{"formula": "La6SeSO6", "sg": "R3", "xc": "optPBE-vdW", "remark": "doubtful: it includes the strain energy of another functional's geometry", "ΔE_f [eV/atom]": -3.25}
{"formula": "Pd11PtAl4", "sg": "Amm2", "xc": "PET-OMat-S (machine-learned potential)", "ΔE_f [eV/atom]": -0.66}
{"formula": "Rb6Te5Se", "sg": "#157", "xc": "vdW-DF2", "ΔE_f [eV/atom]": -0.96}
{"formula": "CoPtPdNi", "sg": "#119", "xc": "vdW-DF-cx", "remark": "doubtful: it includes the strain energy of another functional's geometry", "ΔE_f [eV/atom]": -0.01}